Calculated properties

RuNiGa2 in P4/mmm, at 6 GPa by LDA → atomic volume 12 Å³ per atom